Simulation summary

ordered HfSe0.5Te1.5 (No. 164) by r2SCAN+D3(BJ) → elastic constant C44 11.34 GPa, Poisson's ratio (Hill average) 0.206
Al4SbTe3 (No. 139) by PET-MAD-S 1.6 (machine-learned potential) → elastic constant C44 35.82 GPa, highest zone-centre vibration of the computed cell 213.5 cm⁻¹, Poisson's ratio (Hill average) 0.230, longitudinal speed of sound in a polycrystal 4.808 km/s, transverse speed of sound in a polycrystal 2.848 km/s, elastic Debye temperature 325.0 K